DFT (r2SCAN) gives Ni13Pd2 (P-1) an average partial charge on nickel by Bader partitioning of 0.05 e and an average partial charge on palladium by Bader partitioning of -0.30 e.
DFT (r2SCAN) gives CaLa3Ga4 (P4/mmm) an average partial charge on calcium by Bader partitioning of 1.31 e, an average partial charge on lanthanum by Bader partitioning of 1.20 e and an average partial charge on gallium by Bader partitioning of -1.23 e.
DFT (r2SCAN) predicts that ScNiB3 (Cmcm) has an average partial charge on scandium by Bader partitioning of 1.58 e, an average partial charge on nickel by Bader partitioning of 0.18 e and an average partial charge on boron by Bader partitioning of -0.59 e.
r2SCAN+rVV10 gives Rb2CdBr3Cl (Immm) an average partial charge on rubidium by Bader partitioning of 0.87 e, an average partial charge on cadmium by Bader partitioning of 1.13 e, an average partial charge on bromine by Bader partitioning of -0.71 e and an average partial charge on chlorine by Bader partitioning of -0.73 e.
DFT (r2SCAN) predicts that Cs3HfF7 (Cm) has an average partial charge on cesium by Bader partitioning of 0.93 e, an average partial charge on hafnium by Bader partitioning of 2.90 e and an average partial charge on fluorine by Bader partitioning of -0.81 e.
r2SCAN+rVV10 gives CaLaAsTe (R3m) an average partial charge on calcium by Bader partitioning of 1.46 e, an average partial charge on lanthanum by Bader partitioning of 1.69 e, an average partial charge on arsenic by Bader partitioning of -1.80 e and an average partial charge on tellurium by Bader partitioning of -1.36 e.
r2SCAN+rVV10 gives Pb3SnTe4 (Pmn21) an average partial charge on lead by Bader partitioning of 0.72 e, an average partial charge on tin by Bader partitioning of 0.66 e and an average partial charge on tellurium by Bader partitioning of -0.70 e.
r2SCAN+U gives SnV2(PO4)3 (C2) an average partial charge on tin by Bader partitioning of 1.56 e, an average partial charge on vanadium by Bader partitioning of 2.22 e, an average partial charge on phosphorus by Bader partitioning of 3.90 e and an average partial charge on oxygen by Bader partitioning of -1.48 e.